Calculations on Cu(OH)F(010) in P2_1/c, No. 14 (outermost layer CuF, subsurface OH) with r2SCAN+rVV10 yield a γ_surf of 0.84 J/m². Calculations on Ni2RhTe6(10-12) in P-31m, No. 162 (outermost layer half a layer of Te, subsurface Ni, 2 Te and Rh) with r2SCAN+rVV10 yield a work function Φ of 4.72 eV.